Calculated properties

At the GGA-PBEsol level, BaLu2As2 [I4/mmm] (on the lattice of BaSc2As2) shows a resistivity ρ at 300 K of 60.4 micro-ohm cm.
At the N12 level, potassium sodium gold selenide (KNa2AuSe2) [Pnnm] shows an elastic-constant Debye temperature T_D of 160.6 K.